First-principles data

Si(111):Br, reaction H2(g) + Br* → H* + HBr(g) (exchange with a surface group; the two bonds swap partners) at a surface Si atom, 1.15 nm² surface cell
functional: transition-state theory on r2SCAN+rVV10
remark: not checked against measurements; a higher saddle may lie on the way
log10 of the rate of crossing the barrier in s⁻¹ (from the gas at 1 Torr, per free site, 400 °C): -12.7
log10 of the rate of crossing the barrier in s⁻¹ (from the gas at 1 Torr, per free site, 600 °C): -8.9
log10 of the rate of crossing the barrier in s⁻¹ (from the gas at 1 Torr, per free site, 800 °C): -6.5
log10 of the rate of crossing the barrier in s⁻¹ (from the gas at 1 Torr, per free site, 1000 °C): -4.8

amorphous SiO2 with 4.1 OH per nm², reaction O-H* + SiCl4 → O-SiCl3* + HCl (first ligand exchange), 1.45 nm² cell
functional: transition-state theory on r2SCAN+rVV10
remark: this method missed its lab check on barriers; one patch of a glass that a learned potential made
log10 of the rate of crossing the barrier in s⁻¹ (from the gas at 1 Torr, per free site, 100 °C): -7.1
log10 of the rate of crossing the barrier in s⁻¹ (from the gas at 1 Torr, per free site, 200 °C): -5.6
log10 of the rate of crossing the barrier in s⁻¹ (from the gas at 1 Torr, per free site, 300 °C): -4.5
log10 of the rate of crossing the barrier in s⁻¹ (from the gas at 1 Torr, per free site, 400 °C): -3.8
log10 of the rate constant of crossing the barrier in s⁻¹ (from the adsorbed state, 100 °C): -3.6
log10 of the rate constant of crossing the barrier in s⁻¹ (from the adsorbed state, 200 °C): -0.5

Ge(100)-(2×1), with one H on each dimer atom, etch step (*Ge)2(*GeH)GeF + H2O(g) → (*Ge)2GeF(OH) + *GeH2 (H2O breaking the Ge-Ge dimer bond), 1.28 nm² cell
functional: transition-state theory on HSE06-D3(BJ)//r2SCAN+rVV10
remark: r2SCAN+rVV10 missed its lab check on barriers
log10 of the rate of crossing the barrier in s⁻¹ (from the gas at 1 Torr, per free site, 25 °C): -11.5
log10 of the rate of crossing the barrier in s⁻¹ (from the gas at 1 Torr, per free site, 250 °C): -5.5
log10 of the rate of crossing the barrier in s⁻¹ (from the gas at 1 Torr, per free site, 600 °C): -2.2
log10 of the rate constant of crossing the barrier in s⁻¹ (from the adsorbed state, 25 °C): -6.7
log10 of the rate constant of crossing the barrier in s⁻¹ (from the adsorbed state, 250 °C): 1.1
log10 of the rate constant of crossing the barrier in s⁻¹ (from the adsorbed state, 600 °C): 5.2

otherwise H-covered Si(110), reaction SiHCl3(g) → SiHCl2* + Cl* (dissociative adsorption) at two bonded surface atoms (bare Ge and bare Ge), 1.25 nm² cell
functional: transition-state theory on HSE06-D3(BJ)//r2SCAN+rVV10
remark: r2SCAN+rVV10 missed its lab check on barriers
log10 of the rate of crossing the barrier in s⁻¹ (from the gas at 1 Torr, per free site, 400 °C): 0.9
log10 of the rate of crossing the barrier in s⁻¹ (from the gas at 1 Torr, per free site, 600 °C): 0.9
log10 of the rate of crossing the barrier in s⁻¹ (from the gas at 1 Torr, per free site, 800 °C): 1.0
log10 of the rate of crossing the barrier in s⁻¹ (from the gas at 1 Torr, per free site, 1000 °C): 1.1
log10 of the rate constant of crossing the barrier in s⁻¹ (from the adsorbed state, 400 °C): 8.4
log10 of the rate constant of crossing the barrier in s⁻¹ (from the adsorbed state, 600 °C): 9.1

β-Si3N4(0001) terminated with 6.0 NH2 and 6.0 NH groups per nm², reaction N-Hf(C5H5)(NMe2)2* + N2H4 → N-Hf(C5H5)(NMe2)(NHNH2)* + HNMe2 (co-reactant's ligand exchange; following N-H* + HfCp(NMe2)3 → N-Hf(C5H5)(NMe2)2* + HNMe2; the grafted Hf is bonded to one NH of the surface), 1.50 nm² surface cell
functional: transition-state theory on rev-vdW-DF2//r2SCAN+rVV10
remark: r2SCAN+rVV10 missed its lab check on barriers
log10 of the rate of crossing the barrier in s⁻¹ (from the gas at 1 Torr, per free site, 100 °C): -3.7
log10 of the rate of crossing the barrier in s⁻¹ (from the gas at 1 Torr, per free site, 200 °C): -2.5
log10 of the rate of crossing the barrier in s⁻¹ (from the gas at 1 Torr, per free site, 300 °C): -1.7
log10 of the rate of crossing the barrier in s⁻¹ (from the gas at 1 Torr, per free site, 400 °C): -1.1
log10 of the rate constant of crossing the barrier in s⁻¹ (from the adsorbed state, 100 °C): 1.7
log10 of the rate constant of crossing the barrier in s⁻¹ (from the adsorbed state, 200 °C): 3.9